{"formula": "Zr3Si3N8", "sg": "No. 146", "case": "[0001] axis strained uniaxially by +0.5%", "xc": "DFT-PBE", "volume [Å3/atom]": 12.1}
{"formula": "ordered Mg0.75Cd0.125Zn0.125O", "sg": "No. 12", "xc": "vdW-DF", "harmonic average of the effective mass of holes over crystal directions [m_e]": 1.125}
{"formula": "tantalum titanium chromium oxide Ta2TiCrO8", "sg": "No. 44", "xc": "DFT-PBE", "ΔEf [eV/atom]": -2.69}
{"formula": "sodium lithium cobalt fluoride Na3Li2CoF8", "sg": "No. 166", "xc": "PBE+U", "volume [Å3/atom]": 12.8}
{"formula": "gallium nitride GaN", "sg": "No. 194", "case": "initialized in the NiAs-type phase", "xc": "PET-OMAD-S (machine-learned potential)", "relative energy vs. the wurtzite polymorph [meV atom⁻¹]": 569.8}
{"formula": "manganese nickel tin sulfide MnNi2SnS6", "sg": "No. 8", "xc": "DFT (LDA)", "density of states within about 0.2 eV of the Fermi energy [states/eV per atom]": 0.560}
{"formula": "GeSiN2O", "sg": "No. 4", "xc": "MACE-MPA-0 (machine-learned potential)", "ΔEf [eV/atom]": -1.19}
{"formula": "ordered In0.5Ga0.5S0.125Se0.875", "sg": "No. 156", "case": "-0.75% biaxial strain parallel to (0001)", "xc": "r2SCAN+D3(BJ)", "harmonic average of the effective mass of holes over crystal directions [m_e]": 0.463, "E_strained − E_unstrained [meV atom⁻¹]": 1.054, "mean in-plane stress (negative in compression) [GPa]": -0.812}
{"formula": "La2PbHfO6", "sg": "R-3", "case": "at 6 GPa", "xc": "DFT-r2SCAN", "volume [Å3/atom]": 15.3}
{"formula": "intermetallic LaGa2", "sg": "No. 191", "case": "at the lattice parameters of LaCu2", "xc": "DFT-PBE", "mean nearest-neighbor separation [Å]": 2.720, "Ga-site bond length averaged over the 3 nearest neighbours [Å]": 2.503}
{"formula": "sodium iron cadmium arsenide Na2FeCdAs2", "sg": "No. 115", "case": "non-spin-polarized", "xc": "DFT-PBEsol", "lattice constant a [Å]": 4.067, "c [Å]": 7.177, "density [g/cc]": 5.094, "mean nearest-neighbor separation [Å]": 2.725}
{"formula": "ordered CoGe0.5Si0.5", "sg": "No. 4", "xc": "DFT-PBE", "volume [Å3/atom]": 11.7}